crystal; case; functional; remark; result
phosphorus replacing silicon at the interface of TiN(111) with 4H-SiC(0001); 0.76×10¹⁴ per cm²; r2SCAN; "the reference site may not be converged; an idealized interface; this method failed its lab check on Si and Ge"; segregation energy (from the interior of 4H-SiC) -0.85 eV
Sn(100)/ML GeS; -; r2SCAN+rVV10; -; "unrelaxed work of separation 0.468 J/m²; spacing 3.111 Å; work function of the contact 4.227 eV; change of vacuum level on adding the sheet 0.106 eV"
F-43m GaN(100) on Pmn21 Te2SO7(010); -; r2SCAN+rVV10; -; "work of separation 0.89 J/m²; shortest distance across 2.07 Å; interface dipole 1.67 eV"
NbP(001) (I4_1md)/GeO2(10-11) (P3_121) Schottky contact; -; r2SCAN+rVV10 with HSE06 band edges; this method failed a lab check: a barrier's change between two metals on one substrate; "electron barrier 0.40 eV; hole barrier 5.03 eV"
CuAu(101) on ZrO2(111) (baddeleyite structure); -; r2SCAN+rVV10 with HSE06 band edges; -; electron barrier 1.54 eV
Ta2Si contact on Si(100), with interfacial N; -; r2SCAN with HSE06 band edges; this method failed its lab check; "electron barrier 0.40 eV; hole barrier 0.72 eV"
Ta-ended TaN(10−11) (tungsten carbide type) with a Tl(0001) overlayer; -; r2SCAN+rVV10; -; "work of separation 2.17 J/m²; work of adhesion (at most twice the metal's surface energy) 0.94 J/m²; contact angle 0 degrees; spacing 2.58 Å"
RhTe(10-10) (P6_3/mmc) on top of InF3(01-12) (R-3c); -; r2SCAN+rVV10; -; "shortest distance across 2.50 Å; interface dipole -0.52 eV"